First-principles data

Se3Cl2 (space group P21/c), +2.4% uniaxial strain along [100]; r²SCAN+D3(BJ); a 7.132 angstrom; unit cell dimension b 7.937 angstrom; c lattice constant 10.88 angstrom; theoretical density 3.845 g/cm3; ⟨d_NN⟩ 2.302 angstrom; shortest Se–neighbor distance in the first coordination shell 2.220 angstrom
LiMnGe2O6 (space group C222); PBE+U; a 5.723 angstrom; unit cell dimension b 10.58 angstrom; c lattice constant 5.023 angstrom
CuGaO2 (space group R3m); DFT (PBEsol); a 3.245 angstrom; c lattice constant 15.59 angstrom; theoretical density 5.791 g/cm3; ⟨d_NN⟩ 1.899 angstrom; vs experiment: CuGaO2 (R-3m): density = 6.034 g/cm³ (X-ray)
W5Mo2C7 (space group Cm), +2.4% uniaxial strain along [001]; r2SCAN meta-GGA; a 7.553 angstrom; unit cell dimension b 2.896 angstrom; c lattice constant 13.50 angstrom; theoretical density 13.45 g/cm3; ⟨d_NN⟩ 2.187 angstrom; shortest C–neighbor distance in the first coordination shell 2.184 angstrom
In4Al2As5Sb (space group P1); r2SCAN meta-GGA; a 4.269 angstrom; unit cell dimension b 7.397 angstrom; c lattice constant 11.30 angstrom; theoretical density 5.076 g/cm3; ⟨d_NN⟩ 2.562 angstrom; shortest Sb–neighbor distance in the first coordination shell 2.713 angstrom
AuIn (space group P3m1), -1% biaxial strain in the (0001) plane; DFT (PBE); a 3.566 angstrom; c lattice constant 25.00 angstrom; theoretical density 11.28 g/cm3; ⟨d_NN⟩ 2.887 angstrom; shortest Au–neighbor distance in the first coordination shell 2.801 angstrom; largest Au–ligand distance in the first coordination shell 2.891 angstrom
Si5C4Ge (space group R3m), at 2.5 GPa; DFT (PBEsol) (remark: doubtful: the cell's symmetry or starting geometry may have kept it from a lower structure); a 3.026 angstrom; c lattice constant 45.87 angstrom; theoretical density 3.577 g/cm3; ⟨d_NN⟩ 1.925 angstrom; shortest C–neighbor distance in the first coordination shell 1.859 angstrom; largest C–ligand distance in the first coordination shell 1.887 angstrom
trigonal Se (space group P3121); DFT (PBE) (remark: doubtful); a 4.455 angstrom; vs experiment: a = 4.366, c = 4.959 Å (hexagonal, 298 K)
Ti (space group P6/mmm); DFT (PBEsol); a 4.516 angstrom; c lattice constant 2.799 angstrom; theoretical density 4.823 g/cm3; ⟨d_NN⟩ 2.671 angstrom; shortest Ti nearest-neighbor distance 2.607 angstrom; vs experiment: a = 4.625, c = 2.813 Å (ω); Ti (hex, P63/mmc): density = 4.51 g/cm³
BaCl2 (space group P-62m); DFT (PBEsol); a 8.020 angstrom; c lattice constant 4.602 angstrom; theoretical density 4.047 g/cm3; ⟨d_NN⟩ 3.124 angstrom; shortest Ba–neighbor distance in the first coordination shell 3.030 angstrom; largest Ba–ligand distance in the first coordination shell 3.341 angstrom; vs experiment: a = 8.113, c = 4.675 Å (hexagonal); BaCl2 (Pnma): density = 3.9 g/cm³ (298 K)
Fe2Co2Pd3Ni (space group P2/m), -0.8% biaxial strain in the (001) plane; DFT (PBE); a 4.550 angstrom; unit cell dimension b 2.623 angstrom; c lattice constant 8.753 angstrom; theoretical density 9.795 g/cm3; ⟨d_NN⟩ 2.571 angstrom; shortest Co–neighbor distance in the first coordination shell 2.541 angstrom
Pt5NiSn5 (space group P21/m); DFT (PBE); a 6.457 angstrom; unit cell dimension b 4.081 angstrom; c lattice constant 16.63 angstrom; β angle of the conventional unit cell 91.60 deg